First-principles data

Calculations on an ordered monolayer of the phosphonic acid C11H26NO3P (R-PO(OH)2 → RPO3H* + ½ H2, R = 11-aminoundecyl) on clean Ir(111) (5.24 molecules per nm², 1 per cell) with rev-vdW-DF2 (remark: not checked against measurements) yield a work function of the bare surface of 5.79 eV.